Q: What does r2SCAN give for a (11-20)-oriented surface of MgSi2SrZn2 in P-3m1, No. 164 (6.3 Å film)?
A: The mean distance to the nearest neighbour is 2.641 Å, the distance between the film's outermost nuclei is 4.500 Å and the shortest distance between two atoms is 2.460 Å.

Task: estimate the PBEsol result for Ga_As[0] in AsGa4NP2 in P-4m2, No. 115 (32-atom cell) (remark: doubtful: the moment doesn't fit the electron count, so bands are partly filled on this k-mesh).
Answer: theoretical gap between filled and empty levels 0.000 eV

Q: What does r2SCAN give for Al2Ba2NP2 in I4/mmm, No. 139?
A: The volume is 25.0 Å³/atom.

Q: What does PBEsol give for V_Ba[0] in ordered Ba0.5Ca0.5IrN in P-4m2, No. 115 (24-atom cell) (remark: doubtful)?
A: The density of states within about 0.4 eV of the Fermi level is 0.483 states/eV per atom.

Task: estimate the r2SCAN-L result for a sheet of ScBi2SbSe6 in Cm (2 layers) (remark: doubtful).
Answer: electron affinity 5.07 eV

Q: What does r2SCAN give for S_O (4-fold site) in M-type gadolinium orthotantalate (1 in 16) (remark: doubtful: it includes the strain energy of another functional's geometry)?
A: The substitution energy is 4.33 eV.

Task: estimate the PBEsol result for MgLaY in I4mm.
Answer: density of states within about 0.2 eV of the Fermi level 1.241 states/eV per atom, mean Fermi velocity 2.435 10⁵ m/s, shear modulus (Hill average) 19.07 GPa, Young's modulus (Hill average) 48.93 GPa, elastic constant C11 57.90 GPa and elastic constant C12 20.74 GPa

Q: What does r2SCAN give for Sn_In in Al2As3In in Pmn2_1, No. 31 (1 in 4) (remark: doubtful)?
A: The substitution energy is 1.40 eV.

Task: estimate the HSE06 result for Nb10Si7 in P-31m, No. 162.
Answer: density of states within about 0.4 eV of the Fermi level 0.392 states/eV per atom

Task: estimate the HSEsol result for Ta_In in fluorite-type In2Pt (12.5% Ta) (remark: doubtful: the k-mesh, or the interpolation on it, may be too coarse).
Answer: density of states within about 0.4 eV of the Fermi level 0.313 states/eV per atom

Task: estimate the optB88-vdW result for a (100)-oriented surface of F5Rb2Ti in Immm, No. 71 (10.0 Å film).
Answer: ionization energy 1.46 eV

Q: What does HSE06 give for a (001)-oriented surface of BiMg4Pd in C2/c, No. 15 (5.3 Å film)?
A: The density of states within about 0.2 eV of the Fermi level is 0.299 states/eV per atom.

Q: What does r2SCAN give for Ge2PtZr6 in P31m, No. 157?
A: The density of states within about 0.4 eV of the Fermi level is 0.925 states/eV per atom.

Task: estimate the r2SCAN+rVV10 result for a 2D form of AsB2N in C2, No. 5 (2 layers).
Answer: electron affinity 3.71 eV

Q: What does PBEsol give for AuSbTe in C2/c, No. 15 (remark: doubtful: it relaxed to a cell whose proportions differ from the given one's by over 8%)?
A: The formation energy is -0.12 eV/atom.

Task: estimate the HISS result for V_Mo[0] (next to 1 S and 5 Se) in a sheet of Mo3S2Se4 (27-atom cell) (remark: doubtful).
Answer: electron affinity 4.97 eV